Calculated properties

Crystal, Space group, System, Functional, Remark, Result
tetragonal rutile tin(IV) oxide, -, "carbon-for-oxygen substitution, q = +4, C relaxed off-site to a vacancy–interstitial-like geometry, no electron–phonon scattering, defect density 1e20 cm⁻³, isotropic average", r2SCAN + T-matrix and Boltzmann transport, this method missed its lab check on dopants that give free carriers, lattice thermal conductivity at 300 K (with only the defect's mass change) 47.0 W/(m K)
zinc-blende BP, F-43m, "N on P's site, neutral, 1e20 defects/cm³", PBEsol (partly with r2SCAN force constants) + T-matrix and Boltzmann transport, the same calculation in r2SCAN missed its lab check, lattice thermal conductivity at 300 K (with only the defect's mass change) 392 W/(m K); lattice thermal conductivity at 300 K (with only the defect's force-constant change) 417 W/(m K)
3C-carborundum, -, "boron interstitial, defects of charge +3, ignoring scattering from mobile carriers", r2SCAN + T-matrix and Boltzmann transport, this method missed its lab check on dopants that give free carriers; the defect's scattering is probably a little low; may not be converged in the phonon mesh, lattice thermal conductivity at 300 K (1e17 defects/cm³) 505 W/(m K); lattice thermal conductivity at 300 K (1e18 defects/cm³) 500 W/(m K); lattice thermal conductivity at 300 K (1e19 defects/cm³) 464 W/(m K); lattice thermal conductivity at 300 K (1e20 defects/cm³) 342 W/(m K); lattice thermal conductivity at 300 K (1e21 defects/cm³) 205 W/(m K)
diamond cubic Si, Fd-3m, "Al on Si's site, charge -1, no free-carrier scattering, 1e20 defects/cm³", r2SCAN + T-matrix and Boltzmann transport, this method missed its lab check on dopants that give free carriers, lattice thermal conductivity at 300 K (free paths limited by boundaries to 20 nm) 16.3 W/(m K); lattice thermal conductivity at 300 K (free paths limited by boundaries to 100 nm) 37.8 W/(m K); lattice thermal conductivity at 300 K (free paths limited by boundaries to 1000 nm) 73.6 W/(m K)
α-Al2O3, R-3c, "La on Al's site, neutral, La relaxed off the site, 1e20 defects/cm³, averaged over directions", r2SCAN + T-matrix and Boltzmann transport, this method missed its lab check; may not be converged in the phonon mesh, lattice thermal conductivity at 300 K (with only the defect's mass change) 29.3 W/(m K); lattice thermal conductivity at 300 K (with only the defect's force-constant change) 32.3 W/(m K)
β-Si3N4, P63/m, "Y on Si's site, charge -1, no free-carrier scattering, 1e20 defects/cm³, averaged over directions", PBEsol (partly with r2SCAN force constants) + T-matrix and Boltzmann transport, the same calculation in r2SCAN missed its lab check on dopants that give free carriers; this method makes the pure crystal's conductivity far too high, lattice thermal conductivity at 300 K (with only the defect's mass change) 88.5 W/(m K)
BN, F-43m, "As on N's site, charge +2, no free-carrier scattering", r2SCAN + T-matrix and Boltzmann transport, "this method missed its lab check on dopants that give free carriers; the defect's scattering is probably a little low; rough, as it's largely extrapolated to long waves; rough, as its electronic state depends on the k-points; the force constants are rough", lattice thermal conductivity at 300 K (1e21 defects/cm³) 66.5 W/(m K)
zincblende indium monoarsenide, -, "copper interstitial, net charge +1 per defect, number density 1 x 10^20/cm^3, scattering by free charge carriers excluded", HSE06 (partly with r2SCAN force constants) + T-matrix and Boltzmann transport, "the same calculation in r2SCAN missed its lab check on dopants that give free carriers; the defect's scattering is probably a little low; rough, as an atom is too loosely held to be harmonic", "lattice thermal conductivity at 300 K (with only the defect's force-constant change, as if it had no mass) 13.6 W/(m K)"
AlSb, F-43m, "Si on Sb's site, charge -1, no free-carrier scattering, 1e20 defects/cm³", r2SCAN + T-matrix and Boltzmann transport, this method missed its lab check on dopants that give free carriers; the defect's scattering is probably a little low, lattice thermal conductivity at 300 K (with only the defect's force-constant change) 55.2 W/(m K)
IGZO (ZnInGaO4), "R3m, no. 160", "germanium-for-zinc substitution, ordered structure, charge state +2, phonon-carrier scattering neglected, directionally averaged", PBEsol (partly with r2SCAN force constants) + T-matrix and Boltzmann transport, "the same calculation in r2SCAN missed its lab check on dopants that give free carriers; the defect's scattering is probably a little low; the real, disordered material conducts heat much less well", lattice thermal conductivity at 300 K (1e17 defects/cm³) 23.2 W/(m K); lattice thermal conductivity at 300 K (1e18 defects/cm³) 23.2 W/(m K); lattice thermal conductivity at 300 K (1e19 defects/cm³) 22.8 W/(m K); lattice thermal conductivity at 300 K (1e20 defects/cm³) 20.0 W/(m K); lattice thermal conductivity at 300 K (1e21 defects/cm³) 12.7 W/(m K)
zinc-blende AlAs, F-43m, "Sb on Al's site, neutral, 1e20 defects/cm³", HSE06 (partly with r2SCAN force constants) + T-matrix and Boltzmann transport, "the same calculation in r2SCAN missed its lab check; from a small supercell, whose images affect the defect strongly; the force constants are rough", lattice thermal conductivity at 300 K (with only the defect's mass change) 41.1 W/(m K); lattice thermal conductivity at 300 K (with only the defect's force-constant change) 26.0 W/(m K)
wurtzite BeO, P63mc, "interstitial H, charge +1, no free-carrier scattering, 1e20 defects/cm³, averaged over directions", PBEsol (partly with r2SCAN force constants) + T-matrix and Boltzmann transport, "the same calculation in r2SCAN missed its lab check on dopants that give free carriers; the defect's scattering is probably a little low; rough, as an atom is too loosely held to be harmonic", lattice thermal conductivity at 300 K (free paths limited by boundaries to 20 nm) 44.7 W/(m K); lattice thermal conductivity at 300 K (free paths limited by boundaries to 100 nm) 96.7 W/(m K); lattice thermal conductivity at 300 K (free paths limited by boundaries to 1000 nm) 145 W/(m K)
cubic diamond (carbon), -, "substitutional antimony, neutral charge state, 1 unpaired electron, defect concentration 1 × 10²⁰ cm⁻³", PBEsol (partly with r2SCAN force constants) + T-matrix and Boltzmann transport, "the same calculation in r2SCAN missed its lab check; leaves out scattering by the defect's spin or reorientation; rough, as its electronic state depends on the k-points; the force constants are rough; sensitive to a small gap between the defect's levels", lattice thermal conductivity at 300 K (free paths limited by boundaries to 20 nm) 62.2 W/(m K); lattice thermal conductivity at 300 K (free paths limited by boundaries to 100 nm) 161 W/(m K); lattice thermal conductivity at 300 K (free paths limited by boundaries to 1000 nm) 279 W/(m K)
wurtzite GaN, P63mc, "As on Ga's site, charge +2, no free-carrier scattering, 1e20 defects/cm³", r2SCAN + T-matrix and Boltzmann transport, this method missed its lab check on dopants that give free carriers; the defect's scattering is probably a little low, lattice thermal conductivity at 300 K (perpendicular to c) 179 W/(m K); lattice thermal conductivity at 300 K (along c) 173 W/(m K)
wurtzite AlN, P63mc, "H on N's site, charge -1, 1 unpaired electron, H relaxed off the site, like an interstitial beside a vacancy, no free-carrier scattering, 1e20 defects/cm³", PBEsol (partly with r2SCAN force constants) + T-matrix and Boltzmann transport, "the same calculation in r2SCAN missed its lab check on dopants that give free carriers; the defect's scattering is probably a little low; leaves out scattering by the defect's spin or reorientation; the change in the bonds probably reaches beyond the atoms calculated; from a small supercell, whose images affect the defect strongly", lattice thermal conductivity at 300 K (perpendicular to c) 104 W/(m K); lattice thermal conductivity at 300 K (along c) 99.6 W/(m K)
zinc-blende AlP, F-43m, "As on Al's site, charge +2, no free-carrier scattering, 1e20 defects/cm³", HSE06 (partly with r2SCAN force constants) + T-matrix and Boltzmann transport, the same calculation in r2SCAN missed its lab check on dopants that give free carriers; the defect's scattering is probably a little low, lattice thermal conductivity at 300 K (with only the defect's force-constant change) 82.2 W/(m K)